Zr₄SiTe₅ [C2/m] by r2SCAN+rVV10 -> energy of formation -1.01 eV per atom
KLuSe₂ [R3̄m] by r2SCAN+rVV10 -> volume 27.3 Å³ per atom